{"formula": "Mg₂Si", "sg": "Pnma, orthorhombic", "case": "uniaxially strained by -0.8% along [001]", "xc": "BEEF-vdW", "density of states within about 0.4 eV of the Fermi level [states/eV per atom]": 0.207, "energy relative to the unstrained cell [meV/atom]": 0.420, "uniaxial stress, positive in tension [GPa]": -0.932}